## surface-bound cyclo-CH(SiCl₂)CHCHCHCH on Si-terminated, (210)-oriented HfSi (unit cell with b < c < a)
RPBE//rev-vdW-DF2 results
remark: the same calculation in rev-vdW-DF2 missed its lab check
formation energy (against HCl(g), SiH4(g), CH4(g) and H2(g)): 4.50 eV

## flake-C13 adsorbed on Ir(111), flake-C13: three fused rings of six bare carbon atoms, around one that they share
RPBE//rev-vdW-DF2 results
remark: the same calculation in rev-vdW-DF2 missed its lab check
formation energy (against CH4(g) and H2(g)): 25.42 eV